formula; symmetry; system; method; remark; result
Cd4Mg2Se5Te; P1; I-on-Se substitution (site 5 of 5), 1 in 20; HSE06; -; substitution energy 1.46 eV
L21 AlCu2Ti; -; -; WC; -; density of states within about 0.4 eV of the Fermi level 0.448 states/eV per atom
intermetallic Au6AgIn2; -; (100) film, about 9 Å thick, with Cd for the outermost In; PBEsol; -; work function 4.51 eV
Pb4SnSSe4; R3m; (11-20) surface, 8.5 Å film; revTPSS; doubtful: it includes the strain energy of another functional's geometry; surface energy 0.31 J/m2
intermetallic CaLaCuGa(110) slab; F-43m; 12.8 Å film; LDA; -; density of states within about 0.2 eV of the Fermi level 0.735 states/eV per atom
HfS2SnTe2; P-3m1; I-on-S substitution, 1 in 8; r2SCAN+D3(BJ); -; "lattice constant a 3.847 Å; lattice constant c 13.03 Å; mean distance from the doped site to its 3 nearest neighbours 3.039 Å; change in volume per atom 5.663 %"
NbFeGe (niobium iron germanide); Pnma; (010)-oriented surface, 9.5 Å film; r2SCAN; -; "mean distance to the nearest neighbour 2.474 Å; distance between the film's outermost nuclei 8.317 Å; shortest distance between two atoms 2.306 Å"
Ge2IrNiSi2; R-3m; neutral missing Ni atom, 24-atom cell; r2SCAN; -; density of states within about 0.4 eV of the Fermi level 0.277 states/eV per atom